r2SCAN+rVV10 gives initially clean Cu(100) after adsorption of 1.0 Br atoms per nm² (1.01 nm² surface cell) (remark: from a provisional projection) an average Br–Cu ICOHP of added Br bonded to 4 Cu of -0.90 eV and a mean bromine–copper bond order (ICOBI) for added bromine bound to 4 Cu of 0.13.